{"compound": "the reaction SiHCl3* → SiHCl2* + Cl* on Si-terminated tetragonal MoSi2(112) precovered with 8.1 Cl per nm²", "system": "1.24 nm² cell", "method": "optB88-vdW//rev-vdW-DF2", "remark": "the same calculation in rev-vdW-DF2 missed its lab check on clean surfaces' barriers; the layer has a lower arrangement that the search missed; the surface itself rearranges; the layer rearranges into a higher form than its reference, and a lower one may exist; may include a further rebuilding of the surface", "energy of the transition state relative to the gas-phase reactant [eV]": 2.23}
{"compound": "non-crystalline In–Ga–Zn oxide with [In]:[Ga]:[Zn] = 2:1:3", "system": "O atom (bonded to 2 In and 2 Zn at 1.88 to 2.35 Å), defect-free, quenched sample 4", "method": "r2SCAN", "remark": "such values missed their lab check; a learned potential made the glass", "quadrupole coupling C_Q of ¹⁷O [MHz]": 2.37, "field-gradient asymmetry η": 0.82}
{"compound": "H₂O on Si-terminated MnP-type RhSi(011) (cell axes b < a < c) pre-covered with 12.6 Si/nm²", "system": "1.58 nm² cell", "method": "rev-vdW-DF2", "remark": "the surface itself rearranges; the layer rearranges into a higher form than its reference, and a lower one may exist; the search may have missed a lower arrangement of the layer", "shortest bond from adsorbate O to surface Si [Å]": 1.93, "longest O-H bond length within the adsorbate [Å]": 1.01}
{"compound": "gas-phase protolysis MgCp2 + HCl → MgCpCl + CpH", "method": "PBE0-D3(BJ)//ωB97X-D3(BJ)", "reaction enthalpy at 298 K [kJ/mol]": -42.7}
{"compound": "bare monoclinic-phase HfO₂ (-111) substrate", "system": "C atom (in C5H7O2; bonded to O and 2 C; one of 2 alike) of reacted acetylacetone (enol) (split into C5H7O2 (on Hf) and H (on O)), coverage 0.76 per nm²", "method": "r2SCAN ΔSCF on r2SCAN+rVV10 geometries", "remark": "not checked against measurements; other products may be lower", "initial-state part of the C 1s shift (relative to C bonded to O and 2 C in gaseous Hacac, C-O 1.25 Å, C-C 1.43 to 1.50 Å) [eV]": 0.84}
{"compound": "a-Ga-Zn-O (cation ratio Ga:Zn = 5:1)", "system": "O atom (neighbours Ga at 1.85 Å (which has 5 O), Ga at 1.86 Å (5 O), Zn at 1.99 Å (4 O)), defect-free, quenched sample 1, 1 eV broadening, energy scale calibrated to ZnO's measured peak", "method": "LAK with a full core hole on r2SCAN geometries", "remark": "not checked against measurements; a learned potential made the glass", "peak cross-section of the O K-edge absorption (1st of 4 peaks) [Mb]": 0.90, "peak cross-section of the O K-edge absorption (2nd of 4 peaks) [Mb]": 0.85, "peak cross-section of the O K-edge absorption (3rd of 4 peaks) [Mb]": 0.87, "peak cross-section of the O K-edge absorption (4th of 4 peaks) [Mb]": 0.45}
{"compound": "SiI3 adsorbed on Co/Si-terminated CoSi(100) precovered with 7.7 O per nm²", "system": "1.17 nm² cell", "method": "rev-vdW-DF2", "remark": "this method missed its lab check on clean surfaces; the surface itself rearranges; the layer rearranges into a lower form than its reference; an adsorbed state may be short-lived; the layer has a lower arrangement that the search missed", "change in adsorption energy from the clean surface (positive if weaker) [eV]": 0.46}
{"compound": "H-terminated Si(110) (one H per surface Si atom)", "system": "etch step (*Si)(*SiH)2Si(CH3) + H2O(g) → (*Si)(*SiH)Si(CH3)(OH) + *SiH2 (H2O breaking the Si-Si chain bond), 1.25 nm² cell", "method": "r2SCAN+rVV10", "remark": "this method missed its lab check on barriers", "activation barrier (from the adsorbed state) [eV]": 2.47, "transition-state energy (relative to the separated reactants) [eV]": 2.29, "reverse barrier [eV]": 1.61}
{"compound": "SiH₃N(CH₃)₂* dissociation to SiH₂N(CH₃)₂* + H* over Cl-precovered (10.3 nm⁻²), Si-terminated C54-TiSi₂(111)", "system": "1.36 nm² cell", "method": "harmonic transition-state theory on r2SCAN+rVV10//rev-vdW-DF2", "remark": "the same calculation in rev-vdW-DF2 missed its lab check on clean surfaces' barriers; the layer has a lower arrangement that the search missed; the surface itself rearranges; counts from the reactant's rearranged layer; the top may be too high, as its layer is in a higher form than the reactant's; may include a further rebuilding of the surface; may be too fast, as any rise to the separated fragments isn't counted", "log10 of the reaction probability per collision from the gas (300 °C, if the layer doesn't block it)": -14.7}
{"compound": "P42/nmc-phase Hf₀.₅Zr₀.₅O₂ whose cation sites are 3.12% Ba and whose O sites are 1.56% vacant, the vacancies compensating the dopant", "system": "clamped to the polar phase's (001) plane at +3% biaxial strain, in its own lowest orientation, one quasi-random Zr16Hf15BaO63 cell", "method": "r2SCAN+rVV10", "remark": "this method missed its lab check; the tetragonal cell is distorted, and is tetragonal only on average", "energy relative to the polar Pca21 film [meV per formula unit]": 50.5}
{"compound": "non-crystalline In–Ga–Zn oxide with [In]:[Ga]:[Zn] = 5:1:3", "system": "In atom (bonded to 5 O; 3.19 Å from the defect) at an O vacancy holding one H (charge -1; as H on metal; the missing O was bonded to 3 In and 1 Zn; nearest metals In at 2.0 Å, In at 2.0 Å, Zn at 2.3 Å, In at 2.5 Å and In at 3.7 Å)", "method": "r2SCAN", "remark": "not checked against measurements; a learned potential made the glass; it may ionize in a larger cell; metals trap two of the electrons, and in HSE06 such forms are almost never as stable as charge +1; without the cell's charged background, about 0.2 eV higher per unit of positive charge; with the core hole its sign may differ", "initial-state In 1s binding-energy shift (relative to its element's mean in the defect-free film) [eV]": -0.52, "initial-state In 1s binding-energy shift (relative to the same atom without the defect) [eV]": -0.21}
{"compound": "gaseous MoH(SH)Cl4", "method": "ωB97X-D3(BJ)", "remark": "a species has a lower, rearranged form", "dipole moment [D]": 3.30}